crystal  symmetry  theory  result
NbMoS4  P-6m2  r2SCAN+rVV10  net spin moment 0.0 μB/atom
CuInSnSe4  I-4  r2SCAN+rVV10  first-neighbor distance r(Cu–Se) 2.41 Å; first-neighbor distance r(Sn–Se) 2.56 Å; first-neighbor distance r(In–Se) 2.60 Å
V2Ir3Al  P4/mmm  r2SCAN  V/N 14 Å³/atom
Y6P5S  C2/m  r2SCAN  per-atom electron population of the occupied Y(4d) states 2.0; per-atom electron population of the occupied P(3p) states 4.0; centroid of the occupied P 3p PDOS (E_F = 0) -2.90 eV; per-atom electron population of the occupied S(3p) states 4.7; centroid of the occupied S 3p PDOS (E_F = 0) -4.69 eV
Sr6RhIr  Amm2  r2SCAN+rVV10  average partial charge on strontium by Bader partitioning 0.89 e; average partial charge on rhodium by Bader partitioning -2.61 e; average partial charge on iridium by Bader partitioning -2.72 e
Zr5AlSb2  I4/mcm  r2SCAN  wavelength of the dip in reflectivity 420 nm; reflectance at the dip minimum 38 %
Ag5Pb2O6  P-31m  r2SCAN  first-neighbor distance r(Ag–O) 2.12 Å; first-neighbor distance r(Pb–O) 2.24 Å
NiPt2F11  Ibam  r2SCAN+U+rVV10  electric field gradient V_zz at Ni 5.96 ×10²¹ V/m²; EFG asymmetry parameter η at the Ni site 0.03; Ni quadrupolar coupling constant C_Q (absolute value) 23.3 MHz; highest-frequency Ni NQR line 11.7 MHz
PbMgS2  R-3m  r2SCAN  V/N 22 Å³/atom
YNiZn  Pnma  r2SCAN  L* (CIELAB colour) 80; colour parameter a* 2; CIELAB b* -4; CIE 1976 a,b chroma 4
ScMg4Pd15  P4/mmm  r2SCAN  L* (CIELAB colour) 79; colour parameter a* 0.00; CIELAB b* -6; CIE 1976 a,b chroma 6
YNiIr2B  P4/mmm  r2SCAN  modulus of elasticity in shear 87.6 GPa; elastic modulus 231 GPa; Poisson's ratio ν 0.32; density 12.7 g/cm3; bulk modulus of elasticity 206 GPa; universal elastic anisotropy (A_U) 0.66
CaZrNbIr2  I-4m2  r2SCAN  real part ε_1 of the complex permittivity for 633 nm light 3.7; imaginary relative permittivity (2nk) at 633 nm 11
MgFe2O5  Cmcm  r2SCAN+U  V/N 11 Å³/atom
Ta6RuGa  Pm-3  r2SCAN  spectral reflectance R(λ) at 450 nm 59 %; spectral reflectance R(λ) at 550 nm 69 %; spectral reflectance R(λ) at 633 nm 69 %; spectral reflectance R(λ) at 650 nm 69 %
PdPtS2  Pmna  r2SCAN  electron DOS effective mass 0.90 m₀; effective DOS N_c (T = 300 K) 2.1e+19 per cm³; energy separation to the next conduction band 1.74 eV; hole mass 0.99 m₀; DOS effective mass m*_DOS (holes) 1.4 m₀; effective density of states for holes at room temperature 4.1e+19 per cm³